- Ir(111)-(2×2)-O (θ = 1/4, fcc sites), surface Ir atom (bonded to H and 9 Ir; 1.2 Å below the adsorbate-free surface's top heavy atom) beside reacted HCl (split into Cl (on Ir) and H (on Ir)), 0.98 nm⁻² coverage: PBEsol ΔSCF on r2SCAN+rVV10 geometries (remark: other products may be lower) Ir 4f7/2 core-level binding energy (CLBE, Fermi-level reference, aligned to one measured peak) 60.40 eV, XPS chemical shift of Ir 4f7/2 from the substrate component -0.41 eV